DFT results

## antiperovskite ZnMn₃N (space group Pm3̄m, #221)
r2SCAN meta-GGA results
average distance from N to its 6 nearest neighbors: 1.976 Å

## ordered Ta₀.₂₅Nb₀.₇₅N (space group Cm, #8)
r2SCAN meta-GGA results
average distance from N to its 6 nearest neighbors: 2.233 Å

## Ti6Al3CN2 (space group Cm)
r2SCAN meta-GGA results
average distance from N to its 6 nearest neighbors: 2.076 Å
average distance from C to its 6 nearest neighbors: 2.094 Å

## Mn₈C₃N (space group C2/m, #12)
r2SCAN meta-GGA results
average distance from N to its 6 nearest neighbors: 1.961 Å
average distance from C to its 6 nearest neighbors: 1.972 Å